At the r2SCAN level, Na₄SiO₄ in P1̄, no. 2 shows a compression modulus of 65 GPa.
At the r2SCAN+U level, copper iron iodide (Cu₂FeI₄) in I4̄2m, no. 121 shows a compression modulus of 21 GPa.
At the r2SCAN+U level, gadolinium copper oxide (GdCuO₂) in R3̄m, no. 166 shows a compression modulus of 121 GPa.
According to r2SCAN+rVV10, rubidium lithium niobium sulfide (Rb₂LiNbS₄) in P1̄, no. 2 has a compression modulus of 21 GPa.
At the r2SCAN+U level, NaFeO2 in Pna21 shows a compression modulus of 77 GPa.
According to r2SCAN, magnesium iridium boride (Mg₂Ir₆B) in Fm3̄m, no. 225 has a compression modulus of 253 GPa.
At the r2SCAN level, Y₃GeSe₂ in Immm, no. 71 shows a compression modulus of 76 GPa.
According to r2SCAN, CrCoIr₂ intermetallic in Pmm2, no. 25 has a compression modulus of 234 GPa.
According to r2SCAN, Ta₃W₁₃ intermetallic in Amm2, no. 38 has a compression modulus of 299 GPa.
According to r2SCAN, niobium iron phosphide (Nb₄FeP) in P4/nbm, no. 125 has a compression modulus of 195 GPa.
At the r2SCAN level, ordered GaSb₀.₅As₀.₅ in I4̄2d, no. 122 shows a compression modulus of 62 GPa.
At the r2SCAN+rVV10 level, Sr₄As₂O in I4/mmm, no. 139 shows a compression modulus of 53 GPa.
According to r2SCAN, calcium scandium antimonide (CaScSb) in P4/nmm, no. 129 has a compression modulus of 52 GPa.
According to r2SCAN, CoSeS in P2₁3, no. 198 has a compression modulus of 105 GPa.
At the r2SCAN+rVV10 level, rock-salt PbSe in Fm3̄m, no. 225 shows a compression modulus of 55 GPa. In the lab, it shows a bulk modulus of 47.7 GPa (cubic, from single-crystal elastic constants).
At the r2SCAN+rVV10 level, silver indium gallium telluride (Ag₂InGaTe₄) in I4̄, no. 82 shows a compression modulus of 47 GPa.
At the r2SCAN level, ZrInSn intermetallic in I4₁/amd, no. 141 shows a compression modulus of 89 GPa.
At the r2SCAN+rVV10 level, AgGaGeTe₄ in I4̄, no. 82 shows a compression modulus of 34 GPa.
At the r2SCAN+rVV10 level, Tl₂BiSbTe₄ in P2/m, no. 10 shows a compression modulus of 35 GPa.
According to r2SCAN, lithium beryllium hydride (LiBeH₃) in C2, no. 5 has a compression modulus of 25 GPa.
According to r2SCAN, La₃Ni₂Sn₃ intermetallic in Cmcm, no. 63 has a compression modulus of 70 GPa.
According to r2SCAN, HfMnGe in Pnma has a compression modulus of 129 GPa.
At the r2SCAN level, niobium telluride (Nb₅Te₄) in I4/m, no. 87 shows a compression modulus of 82 GPa.
According to r2SCAN, TiMn₆Al₅ intermetallic in Immm, no. 71 has a compression modulus of 94 GPa.
According to r2SCAN, SrLaZnRuO₆ in Pc, no. 7 has a compression modulus of 156 GPa.
According to r2SCAN, Cu2BeGeS4 in I-4 has a compression modulus of 89 GPa.
According to r2SCAN+rVV10, Ba₂SnSe₃F₂ in Pnma, no. 62 has a compression modulus of 43 GPa.
According to r2SCAN, Ra₂HBr₂F in P4/nmm, no. 129 has a compression modulus of 34 GPa.
At the r2SCAN level, τ-Ni₂₃B₆ shows a compression modulus of 239 GPa.
According to r2SCAN, MgPdAu₄ intermetallic in C2/m, no. 12 has a compression modulus of 141 GPa.
At the r2SCAN+U level, barium molybdenum fluoride (BaMoF₇) in P2₁/c, no. 14 shows a compression modulus of 24 GPa.
At the r2SCAN+rVV10 level, actinium manganese oxide (Ac₂MnO₅) in Pnma, no. 62 shows a compression modulus of 137 GPa.